transition-state theory on r2SCAN+rVV10 run on single Al adatom on clean NiSi(010) (Pnma setting with b as the shortest axis) (remark: this method missed its lab check on barriers; the thin slab distorts; the surface is metastable, as it has a lower form) finished: hop frequency per pathway in the easiest direction at 25 °C = 0.012 s⁻¹, hop frequency per pathway in the easiest direction at 100 °C = 11 s⁻¹, hop frequency per pathway in the easiest direction at 250 °C = 26000 s⁻¹, hop frequency per pathway in the easiest direction at 400 °C = 1.9e+06 s⁻¹
rev-vdW-DF2 run on H2O* dissociation to OH* and H* on C54-phase TiSi2(131) with mixed Si/Ti termination (indexed with a < b < c) finished: breaking O-H bond distance at the TS = 1.34 Å, ν_imag of the transition state (magnitude, slab frozen) = 1245 cm-1, net adsorbate charge at the transition state from Bader analysis = -0.44 e, ΔE_ZPE‡ for the forward reaction = -0.19 eV
PBE0-D3(BJ)/SMD//B3LYP-D4 with 12 explicit outer waters run on the aqueous equilibrium C2H6O2 ⇌ C2H5O2⁻ + H⁺, ligand, in any protonation state: ethylene glycol (remark: the method's mean absolute error on like measurements is 1.6 log units) finished: dissociation constant (pKa, 25 °C) = 11.4
r2SCAN+rVV10 run on Mg-substituted polar orthorhombic Hf0.5Zr0.5O2 with Mg on 3.12% of cation sites and 1.56% of the O sites vacant to compensate it, zero stress, one Zr16Hf15MgO63 special quasirandom structure (SQS) finished: CN_eff(Mg) = 5.5, mean bond length around Mg = 2.104 Å, CN_eff(Hf) = 6.7, mean bond length around Hf = 2.128 Å, CN_eff(Zr) = 6.7, mean bond length around Zr = 2.143 Å